First-principles data

* HfSSe (space group C2/m), sheet, 3 layers: rVV10 directionally averaged hole effective mass (harmonic mean) 0.196 m0